{"compound": "CoSi₂ (cobalt disilicide)", "space_group": "Fm3̄m", "system": "freestanding 2.97 nm (111) film, 29 atomic layers, both faces Si-terminated and cut 1.53 Å above the next Si layer", "method": "PBEsol on rescaled r2SCAN geometries", "remark": "this method missed its lab check on elements' work functions", "work function [eV]": 5.59}